DFT results

We ran DFT (PBE) on YZrB4 in Immm and found that its mean bond length at the Zr site for 12-fold coordination is 2.622 angstrom.